First-principles data

We ran TASK on C_O near the a-SiO<sub>2</sub>/a-InGaZnO<sub>4</sub> interface (model 2) (6.6 Å from interface 1 on the amorphous InGaZnO<sub>4</sub> side) (remark: one site in one model; the glass itself may hold the carrier; includes a wider rearrangement of the stack; an unsure charge correction; the same calculation in HSE06 missed its lab check) and found that its E(+6/+4) − E<sub>V</sub>, with E<sub>V</sub> of amorphous InGaZnO<sub>4</sub> is 1.62 eV. When V_Al defect in the interface region of a-Al<sub>2</sub>O<sub>3</sub> on a-InGaZnO<sub>4</sub> (1.8 Å from interface 1 on the amorphous Al<sub>2</sub>O<sub>3</sub> side) is calculated with hybrid DFT (HSE06) (remark: one site in one model; the glass itself may hold the carrier; this method missed its lab check), the E(0/-1) − E<sub>V</sub>, with E<sub>V</sub> of amorphous InGaZnO<sub>4</sub> is 0.77 eV. When zinc substituting for hafnium near the interface of amorphous HfO<sub>2</sub> on amorphous InGaZnO<sub>4</sub> (layer: amorphous HfO<sub>2</sub>, distance from interface 2: 2.6 Å, bonded atoms: 6 O) is calculated with HISS (remark: one site in one model; a metastable level in HSE06; includes a wider rearrangement of the stack; involves a charge at which the stack's own anions bond to each other; not converged with the cell's size; the same calculation in HSE06 missed its lab check), the E(+1/0) − E<sub>V</sub>, with E<sub>V</sub> of amorphous InGaZnO<sub>4</sub> is 2.30 eV.